Simulation summary

C8H8N4S (P-1, #2) by r2SCAN+rVV10 => G 6.3 GPa, E 16.7 GPa, Poisson's coefficient ν 0.31, ρ_calc 1.60 g/cm3, bulk modulus B 14.0 GPa, universal anisotropic index 6.3
La2Mg3Sn2 (C2/m) by DFT (r2SCAN) => PDOS(EF) of lanthanum 5d orbitals per eV per atom of La 1.26, PDOS(EF) of lanthanum 4f orbitals per eV per atom of La 0.10, PDOS(EF) of tin 5s orbitals per eV per atom of Sn 0.027, PDOS(EF) of tin 5p orbitals per eV per atom of Sn 0.38
InNpO6Sr2 (P21/c, #14) by r2SCAN+U => magnetic moment per atom 0.00 μ_B/atom
Bi4Ca2Ga (I4/mmm, #139) by r2SCAN+rVV10 => EFG Vzz (Ca) -0.78 ×10²¹ V/m², (Vxx − Vyy)/Vzz at the Ca site 0.97, Ca quadrupolar coupling magnitude 0.772 MHz, highest nuclear quadrupole resonance frequency of calcium 0.149 MHz, EFG Vzz (Ga) 2.70 ×10²¹ V/m², (Vxx − Vyy)/Vzz at the Ga site 0.00
RhIrCuGe (F-43m) by DFT (r2SCAN) => intraband plasma frequency 5.76 eV, rms electron group velocity at EF 7.33 ×10⁵ m/s, product of electrical resistivity ρ and carrier mean free path λ 11.6 ×10⁻¹⁶ Ω m²
C11H8O4 (P-1) by r2SCAN+rVV10 => formation energy from the elements -0.31 eV atom⁻¹
Ga9Y2Zn (P4/mmm, #123) by DFT (r2SCAN) => mean Bader effective charge QB of Y 1.51 e, mean Bader effective charge QB of Zn 0.09 e, mean Bader effective charge QB of Ga -0.35 e
GaSn2Sr (C2/c, #15) by DFT (r2SCAN) => average QTAIM atomic volume of Sr 21.0 Å3, average QTAIM atomic volume of Ga 23.8 Å3, average QTAIM atomic volume of Sn 33.5 Å3
Bi3S8Tl3V (R-3m, #166) by hybrid DFT (HSE06) => calculated bandgap 0.00 eV
NiPd12Zn3 (P4/mmm) by DFT (r2SCAN) => magnetic moment per atom 0.14 μ_B/atom
BaSeTe (Amm2, #38) by r2SCAN+rVV10 => calculated band-gap energy (incl. SOC) 0.00 eV
In3Sc2Te6Y (C2/m, #12) by r2SCAN+rVV10 => G 23.4 GPa, E 57.4 GPa, Poisson's coefficient ν 0.23, ρ_calc 5.73 g/cm3, bulk modulus B 35.3 GPa, universal anisotropic index 1.4
AlMoPt6 (P4/mmm, #123) by DFT (r2SCAN) => PDOS(EF) of molybdenum 4d orbitals per eV per atom of Mo 1.06, PDOS(EF) of platinum 5d orbitals per eV per atom of Pt 0.46, PDOS(EF) of aluminum 3p orbitals per eV per atom of Al 0.19
Ba2Mn2S5 (C2/m) by DFT (r2SCAN) => largest sphere-integrated spin magnetic moment 3.51 μB
Ba4In2P (I4/mmm, #139) by DFT (r2SCAN) => imaginary part of the interband dielectric function at 0.5 eV 18, imaginary part of the interband dielectric function at 0.75 eV 17, imaginary part of the interband dielectric function at 1 eV 16, imaginary part of the interband dielectric function at 1.25 eV 11, imaginary part of the interband dielectric function at 1.5 eV 10, imaginary part of the interband dielectric function at 2 eV 7.4
C8H24Cl4N2Pd (P42/mnm, #136) by hybrid DFT (HSE06) => calculated lowest direct bandgap 3.44 eV, calculated band-gap energy (incl. SOC) 3.39 eV
K4S10U3 (I4mm, #107) by hybrid DFT (HSE06) => calculated bandgap 0.19 eV
EuCoO3 (Pnma) by r2SCAN+U => electron density-of-states effective mass 5.3 m_0, effective density of states in the conduction band at room temperature 3.1e+20 cm^-3, separation between the lowest conduction band and the next one of the same spin 0.00 eV, ΔE from CBM to opposite-spin CBM 1.10 eV, effective hole mass 3.3 m_0, valence-band density-of-states effective mass 2.5 m_0
C14H12Cl4Sn (C2/c, #15) by r2SCAN+rVV10 => me* along b 2.4 m_0, me* at 8° from c 3.2 m_0, me* (8° from a*) 9.0 m_0
IK2O6Sc (R-3m, #166) by DFT (r2SCAN) => average QTAIM atomic volume of K 17.9 Å3, average QTAIM atomic volume of Sc 8.7 Å3, average QTAIM atomic volume of I 8.2 Å3, average QTAIM atomic volume of O 14.8 Å3
AlCaF6Fr (Imma, #74) by DFT (r2SCAN) => Al 3p electron count per atom (filled states) 0.5, occupied Al 3p band center relative to the valence band maximum -3.17 eV, F 2p electron count per atom (filled states) 5.7, occupied F 2p band center relative to the valence band maximum -1.40 eV
LiMo3O10Rb (Pnma, #62) by hybrid DFT (HSE06) => calculated lowest direct bandgap 4.39 eV, calculated band-gap energy (incl. SOC) 4.19 eV
Ag2HfS3 (Cmce, #64) by DFT (r2SCAN) => conduction-band effective mass 0.90 m_0
AgAu6Zr (C2/m, #12) by DFT (r2SCAN) => ρ × λ (worst axis) 18.8 ×10⁻¹⁶ Ω m²